compound & symmetry & system & method & mean separation ⟨d⟩ between sodium and its 12 closest neighbors [Å] \\
\hline
orthorhombic Li$_4$BaNaSi$_2$ & Pmm2 & 1 + 1 superlattice & DFT (PBE) & 3.424 \\